AlGaO₃, slab cut parallel to the (100) plane, about 12 Å thick (on the ordered crystal's own axes) by BLYP → E_vac − E_VBM 6.7 eV
BiSbSeTe₂ [R3m], two-dimensional (2D) nanosheet, 3 layers by PBE+D3(BJ) → mean nearest-neighbor separation 3.010 angstrom, thickness excluding van der Waals radii 26.87 angstrom, average interlayer distance d 9.864 angstrom
D019 MgCd3 [P63/mmc], (0001) surface, 5.0 Å film by DFT (PBEsol) → surface energy σ 0.6 J m-2
barium hydride [Pnma], (001) face, 7.8 Å film by DFT (PBEsol) → E_vac − E_CBM 1.2 eV
AlGa₄In₃P₈ [Pm], neutral vacant phosphorus site (site 8 of 8), 32-atom cell, from the pure elements by PET-MAD-S 1.6 (machine-learned potential) → E_f 3.0 eV
ZrN [P63/mmc] by DFT (PBE) (remark: doubtful) → mean carrier speed at the Fermi energy 4.557 10⁵ m/s
SrCaF₄ [R3̄m] by PW91 → calculated widest DOS gap near the Fermi level EF 7.094 eV, calculated highest occupied to lowest unoccupied eigenvalue gap 7.094 eV
Pt₂SSe₃ [Pm], two-dimensional (2D) nanosheet, 1 layer by rev-vdW-DF2 → mean nearest-neighbor separation 2.465 angstrom, thickness excluding van der Waals radii 2.737 angstrom, a-axis lattice constant 3.668 angstrom, unit cell dimension b 6.355 angstrom
GaIn₄PAs₄ [I4̄m2], (100) face, 6.3 Å film by HSE06 hybrid DFT → E_vac − E_CBM 4.4 eV
AlCrB₃ [Cm], (010) face, 8.8 Å film by DFT (PBE) (remark: doubtful) → work function φ 4.3 eV
HfSeTe [P3m1], two-dimensional (2D) nanosheet, 3 layers by optB88-vdW → density of states within about 0.2 eV of the Fermi energy 0.164 states/eV per atom
Al₃Cu [C2/m] by DFT (PBE) → density of states within about 0.2 eV of the Fermi energy 0.338 states/eV per atom, mean carrier speed at the Fermi energy 11.34 10⁵ m/s